{"compound": "intermetallic BaPb", "space_group": "Cmcm", "system": "(010) surface, 6.5 Å thick", "method": "DFT (PBE)", "average nearest-neighbor distance ⟨d_NN⟩ [Å]": 3.441, "separation of the film's two opposite outermost atomic planes [Å]": 3.256, "minimum interatomic distance [Å]": 3.194}